First-principles data

| crystal | space group | system | functional | remark | result |
|---|---|---|---|---|---|
| the reaction Si3H8* → SiH3SiH2SiH2* + H* on Si-terminated tetragonal WSi2(112) precovered with 12.9 O per nm² | - | 1.24 nm² cell | harmonic transition-state theory on r2SCAN+rVV10//rev-vdW-DF2 | the same calculation in rev-vdW-DF2 missed its lab check on clean surfaces' barriers; the surface itself rearranges; may include a further rebuilding of the surface | log10(k_rev/s⁻¹) at 300 °C, per site at unit coverages -0.4; log10 of the reactive sticking coefficient at 300 °C, neglecting site blocking by the layer -8.7 |
| CH2CHCHCH2 adsorbed on Rh(100) | - | - | rev-vdW-DF2 | - | vibrational zero-point energy change accompanying adsorption 0.02 eV; adsorbate net charge from Bader charge analysis -0.15 e; ΔWF on adsorption, 1.16 nm² per adsorbate -0.58 eV; largest harmonic frequency of the adsorbed species 3043 cm^-1 |
| In-Zn-O in the amorphous phase (In:Zn at. ratio 1:2) | - | Zn atom (bonded to 4 O; 2.51 Å from the defect) at interstitial H (charge -1; as a hydroxyl; nearest metals Zn at 2.3 Å, In at 2.4 Å, Zn at 2.5 Å, Zn at 2.6 Å and In at 3.1 Å) | DFT-r2SCAN | not checked against measurements; a learned potential made the glass; it may ionize in a larger cell; metals trap two of the electrons, and in HSE06 such forms are almost never as stable as charge +1; includes a lasting rearrangement of the glass; without the cell's charged background, about 0.2 eV higher per unit of positive charge; with the core hole its sign may differ | initial-state ΔBE(Zn 1s) vs. the Zn mean in the defect-free film 0.13 eV; initial-state Zn 1s core-level shift (CLS) from the same atom's binding energy in the pristine structure 0.29 eV |
| 4H-SiC | P6₃mc | substitutional Hg on the Si site, 4H polytype, charge 0, spin 1, on the hexagonal site of Si, about Cs symmetry, nucleus: Hg with 4 C at 2.12 to 2.21 Å, part of the defect, 2.21 Å from the atom with the most spin | PBEsol on HSE06 geometries | - | ∫(ρ↑ − ρ↓) dV over the atom's Voronoi cell 0.205 electrons |
| hydroxylated rutile SnO₂(110) with 4.7 terminal OH and 4.7 bridging OH per nm² | - | reaction O-H* + ZnMe2 → O-ZnMe* + CH4 (first ligand exchange), in-plane supercell area 1.29 nm² | rev-vdW-DF2//r2SCAN+rVV10 | r2SCAN+rVV10 missed its lab check on barriers; sensitive to the slab's thickness | Ea from the adsorbed state 0.44 eV; transition-state energy relative to the separated reactants 0.13 eV; reverse reaction barrier relative to the adsorbed product state 1.64 eV; overall barrier height, largest energy difference between any state and a later, higher one, counting desorption 0.44 eV |
| aluminum on the gallium site near the interface of a-Al₂O₃ on a-InGaZnO₄ | - | a-InGaZnO₄ side, 0.3 Å from interface 2, site with 5 O nearest neighbors | DFT-r2SCAN | one site in one model; the glass itself may hold the carrier; involves a charge at which the stack's own anions bond to each other; not converged with the cell's size; the same calculation in HSE06 missed its lab check | ε(+2/0) − E_VBM, a-InGaZnO₄ 0.47 eV |
| amorphous AlOF | - | ligand transfer F* + Zn(C2H5)2 → C2H5* + ZnF(C2H5), which hands C2H5 to a top Al atom (originally bonded to 4 F and 2 O), 1.39 nm² cell | rev-vdW-DF2//r2SCAN+rVV10 | r2SCAN+rVV10 missed its lab check on barriers; one site of one small amorphous model; the starting site has a lower form | Ea from the adsorbed state 1.05 eV; transition-state energy relative to the separated reactants 0.54 eV; activation energy of the reverse reaction, measured from the adsorbed products 0.25 eV |
| wurtzite AlN | P63mc | Zn on Al's site, charge 0, spin 1/2, about C3v symmetry, nucleus: Al with 4 N at 1.89 to 1.90 Å, 4.91 Å from the atom with the most spin, mean of 3 alike | DFT-HSE06 | - | aluminum-27 nuclear quadrupole coupling eQV_zz/h 1.17 MHz; quadrupolar asymmetry parameter ηQ 0.18; ∫(ρ↑ − ρ↓) dV over the atom's Voronoi cell 0.003 electrons; net p-electron spin within the atom's projector augmented-wave sphere 0.002 electrons; integrated d spin density inside the atomic PAW sphere 0.001 electrons |
| C | Fd3̄m | substitutional Be dopant neighboring a substitutional Mg dopant, charge +1, spin 1/2, about Cs symmetry, nucleus: C with 4 C at 1.48 to 1.55 Å, 1.48 Å from the atom with the most spin, mean of 2 alike | DD-PBE0 on HSE06 geometries | - | isotropic ¹³C hyperfine coupling constant -13.1 MHz; dipolar part of the ¹³C hyperfine interaction, (A∥ − A_iso)/2 1.52 MHz; ∫(ρ↑ − ρ↓) dV over the atom's Voronoi cell 0.001 electrons |
| non-crystalline In–Ga–Zn oxide with [In]:[Ga]:[Zn] = 2:3:1 | - | In atom (neighbours O at 2.11, 2.16, 2.17, 2.17, 2.27 and 2.36 Å; nearest metal In at 3.02 Å; 4.2 Å from the defect) at an O vacancy holding one H (charge 0; as H on metal; the missing O was bonded to 1 In and 2 Ga; nearest metals Ga at 1.7 Å, In at 2.2 Å, Ga at 2.4 Å, Ga at 3.4 Å and Ga at 3.8 Å) | HSE06 on r2SCAN geometries | a learned potential made the glass; this form is never the stable one in HSE06 | s-projected atomic spin population (PAW sphere) 0.003 electrons; α minus β p-electron population in the atom's PAW sphere 0.002 electrons; on-site d spin population (PAW sphere) 0.001 electrons |
| amorphous In-Ga oxide (In:Ga = 3:1) | - | O atom (bonded to 4 In at 2.14 to 2.45 Å), defect-free, quenched sample 7 | r2SCAN with semicore states | such values missed their lab check; a learned potential made the glass | ¹⁷O QCC (C_Q) -3.94 MHz |
| In-Zn-O in the amorphous phase (In:Zn at. ratio 2:1) | - | O atom (bonded to 2 In and 2 Zn; 2.91 Å from the defect) at interstitial H (charge -1; as a hydroxyl; nearest metals Zn at 2.4 Å, Zn at 2.5 Å, Zn at 2.5 Å, Zn at 2.6 Å and In at 3.0 Å) | DFT-r2SCAN | such values missed their lab check; a learned potential made the glass; it may ionize in a larger cell; metals trap two of the electrons, and in HSE06 such forms are almost never as stable as charge +1 | ¹⁷O QCC (C_Q) -2.50 MHz; ηQ 0.52 |